crystal	symmetry	theory	result
Cs₂Au₃Zn₃	P3m1	r2SCAN meta-GGA	magnetic moment 0.00 μB/atom
SnAs	Pm-3m	r2SCAN meta-GGA	density 7.11 g/cm³; energy above competing phases 399 meV/atom; cohesive energy 2.74 eV/atom; states at Fermi level 0.54 per eV per atom
AcTe₃S	P4/nmm	DFT-LDA	density 7.23 g/cm³; states at Fermi level 0.31 per eV per atom
NbNi₄	I4/m	DFT (PBE)	volume 12.1 Å³/atom